Calculated properties

1. Zr$_2$Mg$_3$ (space group R$\bar{3}$m), Cd replacing Mg (Cd$_{Mg}$) (next to 9 Mg and 3 Zr), 16.7% Cd: optB86b-vdW density of states N(E) averaged over approximately E$_F$ ± 0.4 eV 0.770 states/eV per atom
2. Cu$_4$NiCo$_7$ (space group P3m1), Pd replacing Co (Pd$_{Co}$) (site 4 of 7), 4.76% Pd: HISS (remark: doubtful: the cell isn't fully relaxed) density of states N(E) averaged over approximately E$_F$ ± 0.4 eV 0.251 states/eV per atom, spin polarization ratio near the Fermi energy -12.89 %, net μ$_{spin}$ per cell 43.01 μ_B, maximum spin magnetic moment on a single atom 2.318 μ_B
3. RuPt2CuAl2 (space group P-4m2), neutral Cu vacancy, 24-atom cell: HSE06 density of states N(E) averaged over approximately E$_F$ ± 0.4 eV 0.439 states/eV per atom
4. Al$_5$NiTi (space group P4/mmm): HSE06 density of states N(E) averaged over approximately E$_F$ ± 0.4 eV 0.353 states/eV per atom
5. Pd$_9$ZrCa$_2$ (space group P4/mmm), neutral interstitial Pd (Pd$_{i}$), 24-atom cell: r2SCAN density of states N(E) averaged over approximately E$_F$ ± 0.4 eV 0.567 states/eV per atom
6. SnCd$_3$S$_4$ (space group P4/mmm), Sb replacing S (Sb$_{S}$) (next to 5 Cd and 1 Sn), 1 in 16: optB88-vdW density of states N(E) averaged over approximately E$_F$ ± 0.4 eV 0.144 states/eV per atom
7. W$_4$VCN$_4$ (space group P3m1), neutral W antisite on the vanadium site (W$_{V}$), 40-atom cell: SG4 (remark: doubtful: the cells may differ in a second way, such as a distortion that only some of them made, so their differences needn't come from the stated change) density of states N(E) averaged over approximately E$_F$ ± 0.4 eV 0.400 states/eV per atom
8. GaCu$_4$P$_{10}$ (space group R3m), neutral interstitial Cu (Cu$_{i}$), 30-atom cell: PBEsol density of states N(E) averaged over approximately E$_F$ ± 0.4 eV 0.222 states/eV per atom
9. ZnRu$_5$Nb$_4$ (space group P4/mmm), neutral Nb monovacancy (V$_{Nb}$) (14-fold site), 40-atom cell: BEEF-vdW density of states N(E) averaged over approximately E$_F$ ± 0.4 eV 0.839 states/eV per atom
10. Sc$_8$Si$_3$Te$_4$Se (space group R$\bar{3}$m): PBEsol density of states N(E) averaged over approximately E$_F$ ± 0.4 eV 0.340 states/eV per atom
11. MoSi2-type Ti2Pd (space group I4/mmm), Bi substituting for Ti, 10% Bi: PBEsol density of states N(E) averaged over approximately E$_F$ ± 0.4 eV 0.830 states/eV per atom
12. Mn2CoNi (space group I-4m2), Fe substituting for Mn (site 1 of 2), 1 in 16: PBEsol (remark: doubtful) density of states N(E) averaged over approximately E$_F$ ± 0.4 eV 1.067 states/eV per atom, spin polarization ratio near the Fermi energy -18.01 %, net μ$_{spin}$ per cell 10.14 μ_B, maximum spin magnetic moment on a single atom 2.418 μ_B
13. Rh$_4$ZrY$_3$ (space group P4/mmm), Hf replacing Y (Hf$_{Y}$) (14-fold site), 1 in 12: r2SCAN density of states N(E) averaged over approximately E$_F$ ± 0.4 eV 0.588 states/eV per atom
14. Ru7CoAl8 (space group Cmmm), neutral Co-on-Al antisite (next to 8 Ru), 32-atom cell: vdW-DF-C09 density of states N(E) averaged over approximately E$_F$ ± 0.4 eV 0.807 states/eV per atom, spin polarization ratio near the Fermi energy -7.30 %, net μ$_{spin}$ per cell 1.403 μ_B, maximum spin magnetic moment on a single atom 1.105 μ_B
15. Nb9Pd25Au2 (space group Immm), middle pair: HSE06 density of states N(E) averaged over approximately E$_F$ ± 0.4 eV 0.381 states/eV per atom
16. Pd$_4$La$_2$Ge$_3$As (space group P4mm): LAK density of states N(E) averaged over approximately E$_F$ ± 0.4 eV 0.464 states/eV per atom
17. AlY$_3$N (space group Pm$\bar{3}$m), Sn replacing Al (Sn$_{Al}$), 1 in 8: PBEsol density of states N(E) averaged over approximately E$_F$ ± 0.4 eV 0.410 states/eV per atom
18. Cu$_2$AgPt$_9$ (space group P4/mmm), Pb replacing Ag (Pb$_{Ag}$), 1 in 4: r2SCAN density of states N(E) averaged over approximately E$_F$ ± 0.4 eV 0.804 states/eV per atom
19. CoPd7 (space group C2/m): r2SCAN density of states N(E) averaged over approximately E$_F$ ± 0.4 eV 1.113 states/eV per atom, spin polarization ratio near the Fermi energy -30.93 %, maximum spin magnetic moment on a single atom 2.369 μ_B
20. Al$_7$Cu$_2$Y$_2$La (space group C2/m), neutral La antisite on the Cu site (La$_{Cu}$), 36-atom cell: r2SCAN density of states N(E) averaged over approximately E$_F$ ± 0.4 eV 0.404 states/eV per atom
21. Au$_3$F$_8$ (space group P2$_1$/c), O replacing F (O$_{F}$) (site 1 of 4), 6.25% O: OFR2 density of states N(E) averaged over approximately E$_F$ ± 0.4 eV 0.265 states/eV per atom
22. Mo$_3$TaSe$_6$Te$_2$ (space group Cm), neutral Te antisite on the Mo site (Te$_{Mo}$) (site 1 of 3), 24-atom cell: rev-vdW-DF2 (remark: doubtful: the average over energy may be far from the value at the Fermi level itself, and can even change the other way) density of states N(E) averaged over approximately E$_F$ ± 0.4 eV 0.257 states/eV per atom
23. Zr$_5$C$_4$N (space group C2/m), neutral C monovacancy (V$_{C}$) (site 1 of 2), 30-atom cell: LDA density of states N(E) averaged over approximately E$_F$ ± 0.4 eV 0.239 states/eV per atom
24. Ti6Rh7Al16 (space group Fm-3m), Ni substituting for Rh (site 1 of 2), 1 in 7: vdW-DF-cx density of states N(E) averaged over approximately E$_F$ ± 0.4 eV 0.510 states/eV per atom
25. nickel(II) aluminate (space group I4$_1$/amd), Hg replacing Al (Hg$_{Al}$), 1 in 8: r2SCAN density of states N(E) averaged over approximately E$_F$ ± 0.4 eV 0.153 states/eV per atom, spin polarization ratio near the Fermi energy -71.36 %, net μ$_{spin}$ per cell 8.997 μ_B, maximum spin magnetic moment on a single atom 1.742 μ_B
26. SnInAg$_6$ (space group P$\bar{6}$m2), Ga replacing Sn (Ga$_{Sn}$), 1 in 6: r2SCAN density of states N(E) averaged over approximately E$_F$ ± 0.4 eV 0.278 states/eV per atom
27. NiAs-type titanium monosulphide, Sc replacing Ti (Sc$_{Ti}$), 1 in 18: HSE06 density of states N(E) averaged over approximately E$_F$ ± 0.4 eV 0.364 states/eV per atom
28. Sc2Pt2In (space group P4/mbm), neutral In-on-Sc antisite, 30-atom cell: r2SCAN density of states N(E) averaged over approximately E$_F$ ± 0.4 eV 0.571 states/eV per atom
29. AgSrBa$_3$ (space group Pm$\bar{3}$m), Pd replacing Ag (Pd$_{Ag}$), 14.3% Pd: r2SCAN density of states N(E) averaged over approximately E$_F$ ± 0.4 eV 1.170 states/eV per atom
30. Ni$_8$Ru (space group I4/mmm): PBEsol density of states N(E) averaged over approximately E$_F$ ± 0.4 eV 1.469 states/eV per atom, spin polarization ratio near the Fermi energy -29.68 %, Voigt–Reuss–Hill shear modulus 109.1 GPa, VRH-averaged elastic modulus E 283.5 GPa, second-order elastic constant C$_{11}$ 410.6 GPa, second-order elastic constant C$_{12}$ 105.4 GPa
31. Ni$_4$BaO$_8$ (space group R$\bar{3}$m), W replacing Ni (W$_{Ni}$) (site 1 of 2), 6.25% W: PBEsol density of states N(E) averaged over approximately E$_F$ ± 0.4 eV 0.518 states/eV per atom, spin polarization ratio near the Fermi energy 41.48 %, net μ$_{spin}$ per cell 9.978 μ_B, maximum spin magnetic moment on a single atom 0.767 μ_B
32. Cr3Si-type PtV$_3$, Co replacing Pt (Co$_{Pt}$), 1 in 8: PBEsol density of states N(E) averaged over approximately E$_F$ ± 0.4 eV 1.227 states/eV per atom